Calculated properties

Within PBEsol, Cu$_2$ScGaO$_4$ in No. 164 (SL with (m, n) = (1, 1)) is found to have a formation energy of -1.90 eV/atom.